Computed values

[rSCAN] K₃NaAg₈S₆ (space group Cm) (remark: doubtful: it includes the strain energy of another functional's geometry): energy of formation = -0.57 eV per atom
[PBE] beta-germanium(IV) nitride (space group P6₃/m), point defect C_N (site 1 of 2), doped with 12.5% carbon: net spin moment of the cell = 1 μB, largest spin moment on one atom = 0.832 μB